tetragonal LuCdSn2 (P4/nmm); PET-OMAD-S (machine-learned potential); bulk modulus B_0: 66 GPa
MgCd2Zn2O5 (Cm); PET-OMat-S (machine-learned potential); bulk modulus B_0: 108 GPa
Ba2Pt2Pd2Sb3 (I-4m2); PET-OMat-S (machine-learned potential); bulk modulus B_0: 73 GPa
tetragonal ZrVCu2Sn4 (P4mm); r²SCAN; bulk modulus B_0: 105 GPa
monoclinic IrSnSe4 (P2/m); rVV10; bulk modulus B_0: 54 GPa
Ag2Tl (Cmcm); PET-OMAD-S (machine-learned potential); bulk modulus B_0: 69 GPa
monoclinic Hf3SnO2 (C2/m); GGA-PBEsol; bulk modulus B_0: 156 GPa
tetragonal K2HfTaO6 (P4/mmm); MACE-MPA-0 (machine-learned potential); bulk modulus B_0: 149 GPa
hexagonal Rh2B3 (P6_3/mmc); MACE-MPA-0 (machine-learned potential) (remark: doubtful: it relaxed to a cell whose proportions differ from the given one's by over 8%); bulk modulus B_0: 233 GPa
LaCrH6 (R-3m); MACE-MPA-0 (machine-learned potential) (remark: not the ground state); bulk modulus B_0: 55 GPa
alpha-Li2O; DFT-LDA; bulk modulus B_0: 86 GPa [observed: bulk modulus 89 GPa (room temperature or extrapolated to static limit)]
trigonal TeSbCl (P3m1); r2SCAN+D3(BJ); bulk modulus B_0: 25 GPa
monoclinic CoCl3 (C2/m); rev-vdW-DF2; bulk modulus B_0: 30 GPa
RbAlBiH (R3m); PET-OMAD-S (machine-learned potential); bulk modulus B_0: 23 GPa
rhombohedral La2OSeF2 (R-3m); SevenNet-0 (machine-learned potential); bulk modulus B_0: 80 GPa
monoclinic MgRh6Pt (C2/m); PET-OMat-S (machine-learned potential); bulk modulus B_0: 206 GPa
tetragonal MgZn3Te4 (P-4m2); vdW-DF-cx; bulk modulus B_0: 45 GPa
tetragonal TiCr2Pd9 (P4/mmm); GGA-PBEsol; bulk modulus B_0: 194 GPa
CaMgOS (P63mc); GGA-PBEsol; bulk modulus B_0: 73 GPa
CrNi3S4 (P-43m); GGA-PBEsol; bulk modulus B_0: 64 GPa
trigonal NbMo2SiC4 (P3m1), P3m1 order with 30% unlike pairs; PET-OMat-S (machine-learned potential); bulk modulus B_0: 198 GPa
rhombohedral Y4Cu2ZnGa (R-3m); GGA-PBEsol; bulk modulus B_0: 73 GPa
orthorhombic HfTi3C2N2 (Pmmm); GFN1-xTB (tight binding); bulk modulus B_0: 216 GPa
Fr3HBr2 (P-3m1); HSE; bulk modulus B_0: 9 GPa